Simulation summary

crystal; symmetry; system; theory; strain energy per atom [meV atom⁻¹]; ⟨σ_∥⟩ (tension positive) [GPa]
ZrBeSi; P6_3/mmc, #194; -0.75% biaxial strain parallel to (10-10); GGA-PBEsol; 1.494; -2.370
LaYH6O6; P-6; +2.4% biaxial strain in the (0001) plane, other dimensions held; PET-OMat-S (machine-learned potential); 4.354; 2.792